DFT results

With scalar-relativistic MP2, we obtain for an isolated neutral Al–Sn atom pair (vs. E_cm, classical scattering on the repulsive part of V(r), lowest state found) (remark: not checked against measurements; the basis may hold a barely bound electron too tightly) a momentum-transport cross section for collisions at 3000 eV of 0.558 Å².